First-principles data

At the r2SCAN level, amorphous Fe64P14B11Si11 (remark: a learned potential made the glass) shows a dens. of 6.656 g/cc, a CN_avg of 11.5, a mean bond length ⟨d⟩ of 2.482 Å and a formation energy per atom (E_form) of -0.0899 eV/atom.